Simulation summary

Crystal & Symmetry & Case & Method & Adsorption energy of the undissociated H2O molecule with the r²SCAN meta-GGA [eV] \\
\hline
Ni7Cu6AlGe2 & Pmmm & (001) surface & r2SCAN meta-GGA & -0.50 \\